DFT results

When the (001) tetragonal Pb1 Sn4 Te5 surface in I4/mmm, no. 139 is calculated with r²SCAN+rVV10, the surface energy σ is 0.34 J/m^2.

We ran r²SCAN+rVV10 on the (111) monoclinic As1 Sb3 Sn2 Zn2 surface in C2, no. 5 and found that its surface energy σ is 0.64 J/m^2.

When the (1-10) triclinic F4 Sn1 Zn1 surface in P-1, no. 2 is calculated with DFT-r2SCAN, the surface energy σ is 0.31 J/m^2.

When the (01-12) rhombohedral F6 Ni1 Ti1 surface in R-3, no. 148 is calculated with DFT-r2SCAN, the surface energy σ is 0.44 J/m^2.

When the (112) tetragonal O4 Pb1 Zr1 surface in I41/a, no. 88 is calculated with r²SCAN+rVV10, the surface energy σ is 1.30 J/m^2.

When the (01-12) rhombohedral In2 Ir2 Mg3 surface in R-3m, no. 166 is calculated with DFT-r2SCAN, the surface energy σ is 1.10 J/m^2.

When the (10-10) hexagonal Ba1 Sn3 surface in P63/mmc, no. 194 is calculated with DFT-r2SCAN, the surface energy σ is 0.41 J/m^2.

We ran DFT-r2SCAN on the (01-11) trigonal Cs1 F6 La1 Pb1 surface in P3, no. 143 and found that its surface energy σ is 0.36 J/m^2.

We ran DFT-r2SCAN on the (001) H-LaBO3 surface in P21/m, no. 11 and found that its surface energy σ is 0.67 J/m^2.

We ran DFT-r2SCAN on the (100) orthorhombic F3 Mo1 O1 surface in Cmcm, no. 63 and found that its surface energy σ is 0.09 J/m^2.

We ran r²SCAN+rVV10 on the (010) orthorhombic As1 Te3 Y4 surface in Cmmm, no. 65 and found that its surface energy σ is 0.66 J/m^2.

When the (2-1-19) rhombohedral Lu4 O9 Sr3 surface in R3, no. 146 is calculated with DFT-r2SCAN (remark: perhaps lowered by a distortion), the surface energy σ is 1.28 J/m^2.

When the (20-1) monoclinic Tb5 Te6 surface in C2/m, no. 12 is calculated with r²SCAN+rVV10, the surface energy σ is 0.60 J/m^2.

When the (110) α-PbO2-type GeO2 surface is calculated with DFT-r2SCAN, the surface energy σ is 1.44 J/m^2.

When the (021) orthorhombic Fe2 Ir1 surface in Cmcm, no. 63 is calculated with DFT-r2SCAN, the surface energy σ is 2.53 J/m^2.

When the (010) surface of Ca3AsN in Pnma is calculated with r²SCAN+rVV10 (remark: may be polar), the surface energy σ is 1.23 J/m^2.